Computed values

With r2SCAN meta-GGA, we obtain for the 155Gd Mössbauer spectrum of Gd3Os (Pnma) a site-averaged isomer shift δ_IS (rel. to SmPd3 source) of 0.04 mm/s.
Calculations on Sr2ScIr4Ge3 (P-4m2) with r2SCAN meta-GGA yield a ⟨V_Bader⟩(Sr) of 17.1 Å³, a ⟨V_Bader⟩(Sc) of 10.8 Å³, a ⟨V_Bader⟩(Ir) of 24.6 Å³ and a ⟨V_Bader⟩(Ge) of 16.6 Å³.